First-principles data

HfTiO4 (P21/c), +2% uniaxial strain along [100], other dimensions held by DFT-PBEsol => energy relative to the unstrained cell 4.518 meV/atom, uniaxial stress, positive in tension 6.309 GPa
ScCu2InO4 (P-3m1) by MACE-MPA-0 (machine-learned potential) => shear modulus (Hill average) 36.15 GPa, Young's modulus (Hill average) 98.79 GPa, elastic constant C11 175.5 GPa, elastic constant C12 71.14 GPa, elastic constant C13 86.01 GPa, elastic constant C33 316.2 GPa
wurtzite CdSe (P63mc), +2% uniaxial strain along [0001] by SCAN => calculated band gap 0.91 eV; vs measured: unstrained CdSe (P63mc): band gap = 1.7 eV (300 K)
Ga2PSb (P-4m2) by DFT-PBEsol (remark: doubtful: it includes the strain energy of another functional's geometry) => formation energy -0.18 eV per atom
Ta2Nb3N5 (R-3m) by DFT-r2SCAN => lattice constant a 3.119 Å, lattice constant c 38.21 Å, density 10.99 g/cm³, mean distance to the nearest neighbour 2.192 Å, shortest distance from N to its first shell of neighbours 2.164 Å, longest distance from N to its first shell of neighbours 2.244 Å
ZrTi2O6 (C2) by DFT-PBEsol => formation energy -3.09 eV per atom
Cd6S3Se2Te (Cm), -0.5% uniaxial strain along [001] by DFT-PBEsol => volume 27.3 Å³ per atom
Bi2Sb2Te3Se3, two-dimensional (2D) nanosheet, ε_biax = +0.8% in plane by DFT (LDA) => electron affinity 5.06 eV
HgZnTe2 (P-4m2) by DFT-HSE06 => calculated band gap 0.47 eV
KLaO2 (R-3m), +1.2% biaxial strain parallel to (10-10) by PET-OMat-S+D3(BJ) (machine-learned potential) => lowest optical phonon at the zone centre (negative if imaginary) 83.91 cm⁻¹
BiSbN2F2, two-dimensional (2D) nanosheet, cell parameters taken from BiAsN2F2 by PBE+D3(BJ) => electron affinity 4.46 eV
Li4Ag2ZnGe (R3m), +0.75% uniaxial strain parallel to [0001] by SevenNet-0 (machine-learned potential) => energy relative to the unstrained cell 0.168 meV/atom, uniaxial stress, positive in tension 0.449 GPa
AlB7N6P2 (Pm), under an applied pressure of 1.5 GPa by DFT (LDA) => density of states within about 0.4 eV of the Fermi level 0.120 states/eV per atom
ZrNCl, two-dimensional (2D) nanosheet by DFT-PBEsol => lattice constant a 3.582 Å, mean distance to the nearest neighbour 2.321 Å, height between the outermost atoms 6.170 Å
BN (P-6m2), -0.8% biaxial strain in the (0001) plane by rev-vdW-DF2 => lowest optical phonon at the zone centre (negative if imaginary) 47.71 cm⁻¹
Sn2Al (I4/mmm), -4.5% uniaxial strain parallel to [110] by r²SCAN+rVV10 => density of states within about 0.2 eV of the Fermi level 0.477 states/eV per atom